Formula & Case & Method & Remark & Result \\
\hline
solute Ta at the coherent Rh(111)/Ru(0001) heterointerface & one solute atom per 0.75 nm², matched at 1:1 surface cells, rotated by 0°, Ru strained by -0.6% and -0.6% & r2SCAN & not checked against measurements; an idealized interface, with no sites tried inside the Ru; the host has moments that may be an artifact; the conductor would break within itself first & E_seg^FS, solute from a bulk substitutional site in Rh to the Rh fracture surface (negative = binding) -0.40 eV \\
Nb at the Σ3 (112)[1-10] symmetric tilt grain boundary in fcc Rh & one solute atom per 0.71 nm² & r2SCAN & not checked against measurements & FS segregation energy with the solute in its most stable site on either fracture surface, substitutional site in bulk Rh as zero (negative = bound) -0.27 eV \\